First-principles data

r2SCAN+rVV10 predicts that monoclinic BiKGeS4 [P21/c] has an exothermicity of the O2 uptake reaction of 4.45 eV per molecule and a gravimetric O2 uptake in the first step of 14.3 %. HSE06 predicts that LuHfO3F [P-1] has a calculated Eg (direct) of 6.44 eV, a volumetric mass density of 9.38 g/cc and a signed distance to the hull of all other phases (positive above) of 47 meV/atom. r2SCANh gives orthorhombic Al3Li3Se4S2 [Pna21] a heat of formation of -1.37 eV/atom. r2SCAN+U predicts that trigonal iron ruthenium bromide (FeRuBr6) [P312] has an average volume per atom of 29.1 Å³/atom. r2SCAN predicts that TlBiSe2 [R3m] has a net magnetization of 0.00 Bohr magnetons per atom. r2SCAN gives rhombohedral Mo6PbSe6S2 [R-3] an average volume per atom of 21.0 Å³/atom. r2SCAN gives cubic intermetallic Rh2VGa [Fm-3m] a volumetric mass density of 9.88 g/cc, a signed distance to the hull of all other phases (positive above) of 38 meV/atom, a cohesive energy of 5.18 eV/atom and a DOS at the Fermi level of 0.80 per eV per atom. r2SCAN with spin-orbit coupling predicts that InAlF4 [P4/mbm] has a VBM spin splitting (r2SCAN) of 0.000 meV, a r2SCAN-calculated Rashba SOC parameter α of the VB edge of 0.00 eV Å, a conduction-band-edge spin splitting calculated with r²SCAN of 0.000 meV, a r2SCAN Rashba coefficient αR at the CBM of 0.00 eV Å and a valence-band-edge valley splitting calculated with r²SCAN of 0.000 meV. r2SCAN linear response, Monte Carlo predicts that tetragonal NiCa2O2Cl2 [I4/mmm] has an antiferromagnetic ordering temperature T_N from linear-response exchange parameters of 216 K. r2SCANh predicts that cubic TiPbO3 has a heat of formation of -2.52 eV/atom. Experiment gives TiPbO3 (macedonite, P4mm) a formation enthalpy of -1198.7 kJ/mol, or -2.4847 eV/atom (298.15 K). r2SCAN gives trigonal Ta3UC2N2 [P-3m1] a net magnetization of 0.00 Bohr magnetons per atom. vdW-DF-cx predicts that monoclinic AsTe [P21/c] has a volumetric mass density of 6.40 g/cc, a signed distance to the hull of all other phases (positive above) of 80 meV/atom and a DOS at the Fermi level of 0.40 per eV per atom. r2SCAN predicts that cubic intermetallic Pd2AgSn [Fm-3m] has a net magnetization of 0.00 Bohr magnetons per atom. r2SCAN+rVV10 gives pyrochlore NbTlO3 an average volume per atom of 15.0 Å³/atom. r2SCAN gives ZnSnN2 [Pmc21] a heat of formation of -0.09 eV/atom. r2SCAN gives ScCoSi2 [Cmcm] a heat of formation of -0.66 eV/atom. r2SCAN+rVV10 gives orthorhombic cesium tantalum sulfide (CsTaS3) [Cmc21] a volumetric mass density of 4.93 g/cc, a signed distance to the hull of all other phases (positive above) of -41 meV/atom and a cohesive energy of 5.01 eV/atom. PBEsol gives orthorhombic lithium silver sulfide (LiAgS) [Cmme] a net magnetization of 0.00 Bohr magnetons per atom. PBE predicts that orthorhombic Ag2TeO4 [Fddd] has a calculated Eg (direct) of 0.28 eV. r2SCAN predicts that Ru7B3 [P63mc] has a volumetric mass density of 10.84 g/cc, a signed distance to the hull of all other phases (positive above) of 72 meV/atom, a cohesive energy of 6.41 eV/atom and a DOS at the Fermi level of 0.81 per eV per atom. In experiments on Ru7B3 (P63mc), the density is 10.789 g/cm³ (X-ray). r2SCAN predicts that L10 HgPd has a volumetric mass density of 14.54 g/cc, a signed distance to the hull of all other phases (positive above) of 8 meV/atom, a cohesive energy of 2.50 eV/atom and a DOS at the Fermi level of 0.29 per eV per atom. When HgPd (P4/mmm) is measured, the density is 15.03 g/cm³ (potarite). r2SCAN predicts that Li13Ni2N5 [P6/mmm] has an average volume per atom of 10.8 Å³/atom. r2SCAN+rVV10 predicts that CaMg4ZnP4 [P3m1] has an average volume per atom of 19.7 Å³/atom. r2SCAN gives AgCs2SbBr6 double perovskite [Fm-3m] a G of 10 GPa and a Young's modulus of elasticity of 27 GPa.